DFT results

Q: What does rev-vdW-DF2//r²SCAN+rVV10 give for the reaction Al(hfac)2* + F* → AlF(hfac)2(g) at the added Al atom (originally bonded to 5 F) on α-AlF3(01-12) with one added AlF3 unit (1.92 nm² cell) (remark: not checked against measurements; crowded by its periodic images)?
A: The desorption energy of the volatile etch product is 3.01 eV.